DFT results

r²SCAN+D3(BJ) gives C22H12Se2 (P1) (remark: doubtful: the cell isn't fully relaxed) a volume of 10.7 Å³/atom. r2SCAN predicts that magnesium zinc mercury telluride (MgZn3Hg2Te6) (C2) (ε_biax = -0.8% in the (001) plane) has a mean electron mass of 0.09 m_e. HSE06 predicts that yttrium copper arsenide (Y2Cu4As5) (I4/mmm) (uniaxial [110] strain of +1.6%, laterally clamped) has a density of states within about 0.4 eV of the Fermi level of 0.249 states/eV per atom, an energy relative to the unstrained cell of 2.303 meV/atom and a uniaxial stress, positive in tension of 2.441 GPa. r²SCAN+D3(BJ) predicts that C16H20Te2 (P-1) has an energy of formation of -0.06 eV/atom.